First-principles data

1. Ge$_{11}$Si [P31m, trigonal], neutral point defect $\mathrm{Li_{i}}$, 72-atom host supercell: AM05 calculated energy gap between occupied and unoccupied states 0.000 eV
2. Ag$_2$HgSnSe$_2$Te$_2$ [C2, monoclinic]: r2SCAN calculated energy gap between occupied and unoccupied states 0.061 eV
3. ordered Mg$_{0.2}$Hg$_{0.8}$Se [F222, orthorhombic], point defect $\mathrm{P_{Se}}$ (site 1 of 3), site fraction 1/15: BEEF-vdW calculated energy gap between occupied and unoccupied states 0.000 eV
4. SnGe$_8$Si$_3$ [P1, triclinic]: PBEsol calculated energy gap between occupied and unoccupied states 0.000 eV
5. Na3Ca3AlSb4 [P63mc], Sc substituting for Ca, 1 in 12: HSE06 calculated energy gap between occupied and unoccupied states 0.451 eV
6. phenacite-type Ge$_3$N$_4$, point defect $\mathrm{Ni_{Ge}}$, 4.17% Ni doping: HSE06 calculated energy gap between occupied and unoccupied states 0.743 eV, total magnetic moment per cell 4 μB, largest local magnetic moment (spin contribution) 1.909 μB
7. LaMnO3 [Pnma], neutral Mn-on-La antisite, 40-atom cell: PBEsol (remark: doubtful: the moment doesn't fit the electron count, so bands are partly filled on this k-mesh) calculated energy gap between occupied and unoccupied states 0.000 eV
8. Ac$_2$MnNiO$_6$ [C2/m, monoclinic], point defect $\mathrm{Zn_{Mn}}$, site fraction 1/4: HSE06 calculated energy gap between occupied and unoccupied states 0.680 eV, total magnetic moment per cell 15 μB, largest local magnetic moment (spin contribution) 2.846 μB
9. Na$_2$CoF$_2$Cl$_2$ [C2/m, monoclinic]: HSE06 calculated energy gap between occupied and unoccupied states 4.630 eV, largest local magnetic moment (spin contribution) 2.708 μB
10. InGa$_2$AlSb$_4$ [I$\bar{4}$2m, tetragonal], neutral point defect $\mathrm{V_{Sb}}$, 32-atom host supercell: optB88-vdW calculated energy gap between occupied and unoccupied states 0.000 eV
11. KNaPdSe$_2$ [Cmc2$_1$, orthorhombic], point defect $\mathrm{Ag_{Pd}}$, site fraction 1/6: HSE06 calculated energy gap between occupied and unoccupied states 0.830 eV, total magnetic moment per cell 1 μB, largest local magnetic moment (spin contribution) 0.172 μB
12. chalcopyrite ZnSiP$_2$ [I$\bar{4}$2d, tetragonal], point defect $\mathrm{W_{Si}}$, site fraction 1/8: PBE0 (remark: doubtful: the moment doesn't fit the electron count, so bands are partly filled on this k-mesh) calculated energy gap between occupied and unoccupied states 0.000 eV, total magnetic moment per cell 1.5 μB, largest local magnetic moment (spin contribution) 1.040 μB
13. tetragonal SrHfO3 [I4/mcm], Ru substituting for Hf, 1 in 6: r2SCAN calculated energy gap between occupied and unoccupied states 0.000 eV
14. Ga$_4$As$_3$Bi [Amm2, orthorhombic], point defect $\mathrm{Ge_{As}}$ (site 1 of 2), 16.7% Ge doping: HSE06 calculated energy gap between occupied and unoccupied states 0.000 eV
15. Ca$_2$LaBiO$_6$ [R$\bar{3}$, rhombohedral], point defect $\mathrm{S_{O}}$, 16.7% S doping: LDA calculated energy gap between occupied and unoccupied states 1.329 eV
16. H$_2$CuSeO$_5$ [P$\bar{1}$, triclinic], neutral point defect $\mathrm{F_{i}}$, 36-atom host supercell: r2SCANh calculated energy gap between occupied and unoccupied states 0.873 eV, total magnetic moment per cell 3 μB, largest local magnetic moment (spin contribution) 0.842 μB
17. zinc-blende CdTe, point defect $\mathrm{W_{Cd}}$, site fraction 1/16: CAM-B3LYP calculated energy gap between occupied and unoccupied states 2.252 eV
18. In4GaAl2N7 [Cm], Hg substituting for In (site 1 of 4), 1 in 8: HSE06 calculated energy gap between occupied and unoccupied states 0.000 eV
19. CuBiHfS$_4$ [Imma, orthorhombic], point defect $\mathrm{Ta_{Hf}}$, site fraction 1/4: PBEsol calculated energy gap between occupied and unoccupied states 0.000 eV
20. GaAl$_4$N$_2$P$_3$ [I$\bar{4}$m2, tetragonal], point defect $\mathrm{Hg_{Al}}$ (site 1 of 2), site fraction 1/20: r2SCAN calculated energy gap between occupied and unoccupied states 0.000 eV
21. GeSb$_4$Se$_4$ [P$\bar{3}$m1, trigonal]: revPBE0 calculated energy gap between occupied and unoccupied states 0.127 eV
22. In$_7$AsSb$_6$ [I$\bar{4}$m2, tetragonal], neutral point defect $\mathrm{As_{In}}$ (site 2 of 4), 28-atom host supercell: HSE06 calculated energy gap between occupied and unoccupied states 0.156 eV
23. Cd$_3$HgSe$_3$Te [P3m1, trigonal], neutral point defect $\mathrm{Se_{Te}}$, 32-atom host supercell: SOGGA calculated energy gap between occupied and unoccupied states 0.000 eV
24. Ba$_2$V$_3$O$_9$ [P2$_1$, monoclinic], point defect $\mathrm{Hf_{V}}$ (site 3 of 3), site fraction 1/6: HSE06 calculated energy gap between occupied and unoccupied states 3.474 eV, total magnetic moment per cell 1 μB
25. rock-salt InN [Fm-3m], F substituting for N, 1 in 16: r2SCAN calculated energy gap between occupied and unoccupied states 0.000 eV
26. SrV$_2$O$_6$ [C2/m, monoclinic], point defect $\mathrm{Y_{Sr}}$, site fraction 1/6: DD-PBE0 (remark: doubtful: the k-mesh, or the interpolation on it, may be too coarse) calculated energy gap between occupied and unoccupied states 0.567 eV
27. Hf3ZrSe5Te3 [P1], Ti substituting for Hf (next to 4 Se and 2 Te), 1 in 6: HSE06+D3(BJ) calculated energy gap between occupied and unoccupied states 0.000 eV
28. RbCl [R3m, rhombohedral], point defect $\mathrm{S_{Cl}}$ (site 2 of 2), 7.14% S doping: CAM-B3LYP calculated energy gap between occupied and unoccupied states 5.305 eV, total magnetic moment per cell 1 μB
29. Ge7Si7C2 [Cm], neutral Ge vacancy (site 3 of 7), 32-atom cell: r2SCAN calculated energy gap between occupied and unoccupied states 0.000 eV
30. InSbSe2 [R-3m], As substituting for Se, 1 in 14: LDA calculated energy gap between occupied and unoccupied states 0.000 eV
31. Ag$_2$TlAlS$_4$ [I$\bar{4}$, tetragonal]: HSE06 calculated energy gap between occupied and unoccupied states 1.574 eV
32. InGaAsSb [Pmn2$_1$, orthorhombic], neutral point defect $\mathrm{Sb_{As}}$, 32-atom host supercell: r2SCAN calculated energy gap between occupied and unoccupied states 0.000 eV